Within r²SCAN, the (001) face of Sr2ErBiO6 (P21/c) (remark: with the H2O and NH3 split) is found to have a H2O adsorption energy minus NH3 adsorption energy on a metal/metalloid cation of -0.93 eV.